DFT results

formula & symmetry & system & theory & result \\
\hline
MgCoSi2O6 & C2/c & - & r²SCAN+U shifted to the HSE06 gap & static refractive index n(0) 1.71; high-frequency dielectric constant 2.91; refractive index at a wavelength of 589 nm 1.72; birefringence Δn at long wavelengths 0.019; birefringence at 589 nm 0.020; Abbe coefficient 64 \\
ZnCoLa$_2$C & P4/mmm & - & r2SCAN & Weiss constant θ -299 K \\
Rb2OsF8 & Imm2 & - & r2SCAN & electric field gradient V$_{zz}$ at Os -73.7 ×10²¹ V/m²; Os-site field-gradient asymmetry parameter 0.02 \\
ZrZnBi$_2$O$_6$ & R3 & Nb dopant on a Zr site, growth conditions giving the lowest defect formation energy & r²SCAN with HSE06 band edges & defect formation energy of the +1 charge state for E$_F$ at the valence band edge -2.59 eV \\